DFT results

DFT-LDA predicts that Ti2Fe in I4/mmm (remark: doubtful: it includes the strain energy of another functional's geometry) has a formation energy from the elements of -0.2 eV/atom.

hybrid DFT (HSE06) predicts that CaMgSi2P4(100) in I-4 (thickness t = 15.8 Å) has an electron affinity χ of 4.4 eV.

r2SCAN+rVV10 gives W3MoCr2 in P4/mmm a mean atomic volume of 14 A^3/atom.

WC gives Li3Ta2NbCo3Al3 in Imm2 (remark: doubtful) a harmonic average of the effective mass of holes over crystal directions of 0.417 m_0.